Computed values

Crystal, Space group, Case, Method, Remark, Substitution energy [eV]
CuPN2, I-42d, "V substituting for P, 1 in 10", r2SCAN+SOC, doubtful: it includes the strain energy of another functional's geometry, -1.4
Mg₂In₉Ga, "P4/mmm, No. 123", "cadmium replacing magnesium (Cd_{Mg}), substitution level 1/4", hybrid DFT (HSE06), -, 0.3
TiCr₂, "Fd3̄m, No. 227", "vanadium replacing titanium, substitution level 1/8", SevenNet-l3i5 (machine-learned potential), -, 0.5
Sc₅GeTe₅, "P1̄, No. 2", "bromine replacing tellurium (Br_{Te}) (site 3 of 3), substitution level 1/15", hybrid DFT (HSE06), -, 0.2
Sc5AlN6, P-3m1, "Cd substituting for Sc (site 3 of 3), 1 in 20", DFT (PBEsol), -, 6.6
TaWMo5, I4mm, "Ti substituting for Mo (site 1 of 5), 1 in 25", r2SCAN+D3(BJ), -, 0.1
SnGeTe2, C2, "Sb substituting for Sn (site 2 of 3), 1 in 9", SG4, doubtful: it includes the strain energy of another functional's geometry, 0.7
Cr3Si-type V₃Pt, -, "cobalt replacing platinum (Co_{Pt}), substitution level 1/8", DFT-LDA, doubtful: it includes the strain energy of another functional's geometry, 0.9
Y₄CS₃, "I4/mmm, No. 139", "chlorine replacing sulfur (Cl_{S}) (site 1 of 2), substitution level 1/12", hybrid DFT (HSE06), -, 1.5
NiAl2O4, I41/amd, "Hf substituting for Ni, 1 in 4", DFT (r2SCAN), "doubtful: the cells may be in different spin or electronic states, so their differences needn't come from the stated change", -4.1
SrPd₁₂, "Immm, No. 71", "cadmium replacing palladium (Cd_{Pd}) (site 2 of 3), substitution level 1/24", DFT (PBEsol), doubtful: it relaxed to a cell whose proportions differ from the given one's by over 8%, -1.3
TaCo₂Al, "Fm3̄m, No. 225", "calcium replacing tantalum (Ca_{Ta}), substitution level 1/8", PET-OMat-S (machine-learned potential), -, 1.2
AgSe2O5, P-1, "Cu substituting for Ag, 1 in 4", HSE06+D3(BJ), -, -2.5
Pt₃Bi₄Te₂, "P31m, No. 157", "bromine replacing tellurium (Br_{Te}), substitution level 1/6", PET-OMAD-S (machine-learned potential), -, 0.2
stannite Cu2CdGeSe4, I-42m, "Mg substituting for Ge, 1 in 5", DFT-LDA, doubtful: it includes the strain energy of another functional's geometry, -1.0
BaIrO₃, "C2/c, No. 15", "bismuth replacing barium (Bi_{Ba}) (10-fold site), substitution level 1/6", SevenNet-0 (machine-learned potential), -, 3.9